We ran r2SCAN meta-GGA on PON [P2_12_12_1, #19] and found that its atomic volume is 12.2 Å3/atom.
We ran r2SCANh on KAs3O4Cl2 [P1] and found that its formation energy from the elements is -1.37 eV per atom.